First-principles data

formula & space group & case & functional & result \\
\hline
Ti6CoSb2 & P-62m & - & MS1 & electronic density of states near the Fermi level (within about 0.4 eV) 0.957 states/eV per atom \\
TaTi2O6 & P-31m & (11-20) surface, 5.0 Å film & r2SCAN meta-GGA & conduction band minimum below the vacuum level 4.10 eV \\